Computed values

When a complex of a Ga monovacancy and Sc replacing Ga in GaN (charge -1, spin 1, about Cs symmetry, nucleus: Ga with 4 N at 1.92 to 1.94 Å, 1.93 Å from the atom with the most spin, mean of 2 alike) is calculated with HSE (remark: the isotropic part lacks core polarization), the isotropic hf interaction constant a of ⁶⁹Ga is -48.4 MHz and the axial hyperfine coupling constant b of ⁶⁹Ga (with A∥ = a + 2b) is 1.72 MHz. We ran PBEsol on HSE06 geometries on a complex of Sn replacing Ga and C replacing O in β-Ga2O3 in C2/m (charge 0, spin 1/2, on the Ga site with 6 O at a mean 2.00 Å and the O site with 3 Ga at a mean 1.87 Å, about Cs symmetry, nucleus: Ga with 6 O at 1.95 to 2.11 Å, 3.36 Å from the atom with the most spin) (remark: this charge is never the stable one; the isotropic part lacks core polarization) and found that its isotropic hf interaction constant a of ⁶⁹Ga is -8.06 MHz and its axial hyperfine coupling constant b of ⁶⁹Ga (with A∥ = a + 2b) is 0.39 MHz. When Ta in an interstitial position in GaAs (charge +1, spin 1, about C3v symmetry, nucleus: Ga with 4 As at 2.39 to 2.61 Å and 1 Ta at 2.52 Å, 2.52 Å from the atom with the most spin) is calculated with HSE (remark: the isotropic part lacks core polarization), the isotropic hf interaction constant a of ⁶⁹Ga is -129 MHz and the axial hyperfine coupling constant b of ⁶⁹Ga (with A∥ = a + 2b) is -0.17 MHz. When a complex of Zn replacing Ga and Zn replacing Ga in GaP (charge -1, spin 1/2, about C2v symmetry, nucleus: Ga with 4 P at 2.36 to 2.38 Å, 5.91 Å from the atom with the most spin, mean of 2 alike) is calculated with HSE (remark: probably depends on the cell's size; rough, as it's sensitive to the k-mesh; the isotropic part lacks core polarization), the isotropic hf interaction constant a of ⁶⁹Ga is -15.6 MHz and the axial hyperfine coupling constant b of ⁶⁹Ga (with A∥ = a + 2b) is 4.67 MHz.